## SnSi13 (tin silicide) (space group R3m)
DFT (PBEsol) results
arithmetic mean of the Voigt and Reuss shear moduli: 50.29 GPa
VRH Young's modulus: 126.5 GPa
C11: 156.3 GPa
C12: 55.76 GPa
C13: 45.15 GPa
C33: 176.8 GPa

## Nb-Mo-Cu compound Nb3Mo4Cu (space group I4/mmm)
DFT (PBEsol) results
lowest q = 0 optical phonon frequency ν_opt (minus sign if imaginary): 109.5 cm-1

## BaSr2SnN (barium strontium tin nitride) (space group P4/mmm)
DFT-LDA results
calculated band gap: 0.00 eV

## MoIr2Al (space group P4/mmm), on the lattice of MoNi2Al
MACE-MPA-0 (machine-learned potential) results
lowest q = 0 optical phonon frequency ν_opt (minus sign if imaginary): 137.9 cm-1

## Ba-Ag-Sn compound BaAgSn (space group P-6m2)
DFT (PBEsol) results
Debye temperature from elastic constants: 181.9 K

## Mg-Cu-Pd compound Mg6Cu2Pd (space group P-3m1)
r²SCAN+SOC results
volume: 17.4 Å³/atom

## ZrTi2C (zirconium titanium carbide) (space group Cmmm)
hybrid DFT (HSE06) results
calculated band gap: 0.00 eV

## aluminium niobate (space group Pnc2)
r²SCAN+D3(BJ)-ATM results
formation energy from the elements: -3.07 eV per atom

## HfV3Ga2C2 (hafnium vanadium gallium carbide) (space group P3m1)
PET-OMat-S (machine-learned potential) results
K_0: 149 GPa

## TaNb2AlB8 (space group P6/mmm)
hybrid DFT (HSE06) results
remark: doubtful: it includes the strain energy of another functional's geometry
formation energy from the elements: -0.59 eV per atom

## La-Pt-Zn-Ag compound La2Pt4ZnAg3 (space group C222), (100) biaxial strain, ε = -2%
hybrid DFT (HSE06) results
calculated band gap: 0.00 eV

## aluminum monosulfide (space group R-3m)
rev-vdW-DF2 results
volume: 22.0 Å³/atom

## Li2SrOsO6 (lithium strontium osmium oxide) (space group Fm-3m)
hybrid DFT (HSE06) results
calculated band gap: 1.92 eV

## AgSbS (space group C2/m), external pressure of 1.5 GPa
HSEsol results
remark: doubtful: this method may have relaxed the cell to another structure than the given one
calculated band gap: 0.57 eV

## TiTaSi2 (titanium tantalum silicide) (space group Immm)
rev-vdW-DF2 results
volume: 15.3 Å³/atom

## Cd4SnSb (cadmium tin antimonide) (space group P4/mmm), using the Mg4SnSb cell parameters
revTPSS results
calculated band gap: 0.00 eV